* Al(acac)(CH₃)₂ adsorbate on the (110) facet of molybdenum, acac: acetylacetonate: detailed balance with unit sticking on rev-vdW-DF2 (remark: this method missed its lab check on binding energies; some starts fell apart, so it may be short-lived) log10 k_des (s⁻¹) at 200 °C -11.9, log10 k_des (s⁻¹) at 300 °C -6.2, log10 k_des (s⁻¹) at 400 °C -2.2
* amorphous Ta₂O₅ surface bearing 4.7 OH groups per nm², tricarbonyl(trimethylenemethane)ruthenium adsorbed on a full inhibitor layer of acetic acid (bound by AcOH + OH* → C2H3O2* + H2O; 3.9 per nm²), less one molecule per cell,, cell footprint 1.27 nm², gas pressure set to 10 Pa: transition-state theory on HSE06-D3(BJ)//r2SCAN+rVV10 (remark: not checked against measurements; one patch of a glass that a learned potential made; the slab has a lower form; with estimated vibrations) lg θeq for molecular adsorption at 250 °C, with no reactions considered -2.4
* c-elemental silicon, iron-hydrogen pair (Feᵢ–Hᵢ), charge +2, spin 3/2, about Cs symmetry, nucleus: Si with 1 H at 1.59 Å, 3 Si at 2.34 to 2.41 Å and 1 Fe at 2.47 Å, 2.47 Å from the atom with the most spin: PBEsol on HSE06 geometries (remark: rough, as it's sensitive to the k-mesh; the isotropic part lacks core polarization) Si-29 contact hyperfine constant -1.50 MHz, ²⁹Si anisotropic hyperfine parameter b (with A∥ = a + 2b) -2.37 MHz
* gas-phase dissociative ionization e⁻ + Ge(OMe)2 → Ge(OMe)⁺ + OCH3 + 2 e⁻: ωB97M-V//ωB97X-D3(BJ) (remark: not checked against measurements) thermochemical reaction threshold ΔE(0 K) 10.32 eV
* a single Zn adatom on Ni(111): RPBE adatom–Ni bond length (shortest) at the lowest-barrier diffusion transition state 2.39 angstrom, adatom z coordinate at the saddle point of the easiest hop, with the clean surface's topmost atom at z = 0 1.99 angstrom, q_Bader(TS), lowest-barrier hop 0.23 e, absolute Hirshfeld spin moment of the adatom at the saddle point of the easiest hop 0.00 μB
* fcc Ir(111) under a thin melt-quenched IrO2 layer, layer of 41 atoms per nm², mean of 2 samples, 102 Å² surface cell: DFT (r2SCAN) (remark: not checked against measurements; a learned potential made the layer) share of surface-reflected electrons that conserve k∥ 0.28, fraction of electron reflection that is interband 0.52
* amorphous In-Ga-Zn oxide (In:Ga:Zn = 3:2:1), O atom (bonded to 2 In, 1 Ga and 1 Zn; to 1 In, 1 Ga and 1 Zn without the defect; 3.49 Å from the defect) at interstitial H (charge +1; as a hydroxyl; nearest metals Ga at 2.4 Å, Ga at 2.7 Å, In at 2.8 Å, Ga at 3.1 Å and Ga at 3.4 Å): LAK on r2SCAN geometries (remark: such values missed their lab check; a learned potential made the glass) C_Q (e²qQ/h) of ¹⁷O -2.92 MHz
* the aqueous equilibrium [SiF3(OH)2]⁻ + H2O ⇌ [SiF3(OH)3]²⁻ + H⁺: LC-ωPBE-D3(BJ)/SMD//B3LYP-D4 with no outer waters and a literature proton hydration energy (remark: the same calculation in ωB97M-V/SMD missed its lab check; the method's mean absolute error on like measurements is 4.1 log units) acidity constant pK_a at 25 °C 22.9
* coherent, periodic (111) multilayer of perovskite-phase SrTiO₃ and SrSnO₃, 2/2 cation-layer stacking, stress-free Pc structure: DD-PBE0 on r2SCAN+rVV10 geometries (remark: not checked against measurements) calculated band gap 4.58 eV
* rutile TiO₂ codoped with 1 Dy_Ti and 1 Ta_Ti per 8 f.u., lowest-energy configuration in the search, zero-stress geometry, symmetry Cm: HSE06 on r2SCAN+rVV10 geometries (remark: not checked against measurements; 4f levels left out) calculated band gap 3.61 eV
* amorphous oxide with a metal composition of In:Ga:Zn = 1:3:2, O atom (bonded to 1 Ga and 2 Zn; 3.01 Å from the defect) at an O vacancy (charge +2; the missing O was bonded to 3 Ga; nearest metals Ga at 2.3 Å, Ga at 2.6 Å, Ga at 2.8 Å, Ga at 2.8 Å and Zn at 2.9 Å): DFT (r2SCAN) (remark: not checked against measurements; a learned potential made the glass; without the cell's charged background, about 0.2 eV higher per unit of positive charge; with the core hole its sign may differ) initial-state oxygen 1s core-electron binding energy minus its mean value in the film without defects -0.65 eV, ΔEB(O 1s, initial state) with respect to the same site in the defect-free cell 0.07 eV
* cubic In₃AlAs₄ (P-43m, #215), indium-site copper, ordered alloy, elemental reference states for all atomic chemical potentials: rev-vdW-DF2 with HSE06 band edges (remark: not checked against measurements) defect formation enthalpy with the Fermi energy at midgap 1.54 eV, favored charge state for the Fermi level at the gap center -1 e
* NiZnSb (F-43m), r2SCAN structure: hybrid DFT (HSE06) resistivity–mean free path product, constant-λ approximation 9.88 ×10⁻¹⁶ Ω m²
* Si dangling bond (backed by three O) near the interface of nitrided SiO2 on Si0.75Ge0.25(110) strained to Si, 6.1 Å into the amorphous SiO2 from interface 1, total charge 0, reaction: Si• + H2 → Si-H + H: r2SCAN+rVV10 (remark: one path at one site in one model; the same calculation in HSE06 missed its lab check) forward energy barrier 0.46 eV, activation energy of the reverse reaction 0.07 eV, reaction energy (negative = exothermic) 0.39 eV
* gas-phase reaction GaCl2(NEt2) → GaCl2(NHEt) + C2H4: PBE0-D3(BJ) (remark: not checked against measurements) reaction enthalpy at 298 K 89.2 kJ/mol, ΔS(298 K, 1 bar) for the reaction 173 J/(mol K)
* the aqueous cleavage of the Si-N bond of Si(CH3)(NH2)2-NHSiH3 (a cluster model of SiCN) by acid hydrolysis with H3O⁺, 3 further explicit waters, etchant at 1 mol/L, an alternative to the lowest path found, associative path: ωB97M-V/SMD//B3LYP-D4 (remark: this method missed its lab check; ωB97M-V's Si-N barriers are far below those from measured etch rates) maximum Gibbs energy rise from the reactants or any minimum to a later transition state at 25 °C 82.7 kJ/mol
* β-Si3N4(0001) with 6.0 NH2 and 6.0 NH per nm², etch step (*N)2TiF2 + H2O(g) → (*N)TiF2(OH) + *NH (H2O breaking the Ti-N back bond; once the site has reacted with 1 HF; Ti in place of the reacting Si atom; the site also has a dative bond to *NH2), 1.50 nm² cell: RPBE//r2SCAN+rVV10 (remark: r2SCAN+rVV10 missed its lab check on barriers) activation energy Ea with respect to the adsorbed reactant state 0.94 eV, relative TS energy (separated reactants = 0) 0.70 eV, activation energy of the reverse reaction 0.19 eV
* pristine Cu(111), reaction HfCp(NMe2)3 → C11H22HfN3* + H* (by C-H scission; HfCp(NMe2)3 = (cyclopentadienyl)tris(dimethylamido)hafnium) at a full inhibitor layer of methanesulfonic acid (bound by MeSO3H → CH3SO3* + ½ H2; 5.4 per nm²), simulation cell cross-section 1.48 nm²: r2SCAN+rVV10 (remark: not checked against measurements; a spectator ligand has slipped on or left its metal; an unconfirmed saddle; the inhibitors move aside, over an unknown barrier; the reference layer relaxed to a lower form) ETS − E(separated reactants) 1.05 eV, reaction barrier from the adsorbed state 1.79 eV, shift of the transition-state energy by the inhibitor, inhibited less uninhibited surface, each at its best site 1.70 eV
* alpha-quartz SiO2 (P3221), N on O's site next to S on O's site, charge +1, atom: Si with 3 O at 1.59 to 1.61 Å and 1 S at 2.29 Å, 2.3 Å from the defect: PBEsol ΔSCF on r2SCAN geometries (remark: such values missed their lab check; the frozen core may make Si's shifts 10 to 20% too large) Si 2p binding energy shift with respect to the pristine bulk 0.94 eV
* InGaZnO₄ in the amorphous phase, Zn atom (neighbours O at 1.87, 1.99 and 2.07 Å; H at 1.72 Å; nearest metal Ga at 2.95 Å; 1.72 Å from the defect) at an O vacancy holding one H (charge 0; as H on metal; the missing O was bonded to 1 Ga and 2 Zn; nearest metals Ga at 1.7 Å, Zn at 2.1 Å, In at 2.6 Å, Zn at 3.0 Å and Zn at 3.4 Å): DFT (r2SCAN) (remark: a learned potential made the glass; this form is never the stable one in HSE06) s-orbital spin population in the atom's PAW sphere 0.004 electrons, p contribution to the atom's net spin in its projector augmented-wave (PAW) sphere 0.005 electrons, d component of the site-projected spin magnetisation (PAW sphere) 0.002 electrons
* gas-phase DEA reaction SiF₃Cl + e⁻ → SiF₂Cl + F⁻: PBE0-D3(BJ)//ωB97X-D3(BJ) (remark: not checked against measurements) thermochemical reaction threshold ΔE(0 K) 3.40 eV
* the gas-phase dissociative ionization e⁻ + MePO3H2 → CH3PO2OH + H⁺ + 2 e⁻, parent molecule: methylphosphonic acid: CCSD(T)//ωB97X-D3(BJ) (remark: not checked against measurements) thermochemical reaction threshold ΔE(0 K) 18.52 eV
* gas-phase dissociative ionization e⁻ + SnMe3(OSiMe3) → SnMe2(OSiMe3) + CH3⁺ + 2 e⁻: r2SCAN-D4//ωB97X-D3(BJ) (remark: not checked against measurements) thermochemical reaction threshold ΔE(0 K) 12.80 eV
* amorphous In-Ga-Zn oxide (In:Ga:Zn = 5:1:6), O atom (neighbours Ga at 1.85 Å (which has 4 O), Zn at 2.03 Å (4 O), In at 2.13 Å (5 O); 3.26 Å from the defect) at an O vacancy (charge +2; the missing O was bonded to 3 In; nearest metals In at 2.3 Å, In at 2.5 Å, In at 3.0 Å, In at 3.2 Å and In at 3.3 Å), 1 eV broadening, energy scale calibrated to ZnO's measured peak: LAK with a full core hole on r2SCAN geometries (remark: such values missed their lab check; a learned potential made the glass; includes a lasting rearrangement of the glass) O K-edge absorption threshold (taken at a cross-section of 0.25 Mb) 531.59 eV, center of mass of the O K-edge XAS spectrum between 528 and 548 eV 538.08 eV, energy position of peak 1 of 2 in the O K-edge X-ray absorption near-edge structure 533.8 eV, energy of the 2nd of 2 maxima in the oxygen K-edge X-ray absorption spectrum 537.5 eV